Q: What does harmonic transition-state theory on RPBE//rev-vdW-DF2 give for the surface reaction Al(CH3)3(ads) + MoO2I2(ads) → Al(CH3)3I(ads) + MoO2I(ads) on Mo(110) (remark: an adsorbate has partly split; a pose with a barely broken bond is lower; a bond is so stretched that an adsorbate may be little more than its pieces; close to its periodic image, so may depend on the cell's size; only an estimate, as no saddle converged)?
A: The log₁₀(k_−1/s⁻¹), reverse step, per site with θ = 1 for each reacting adsorbate, T = 300 °C is 4.9.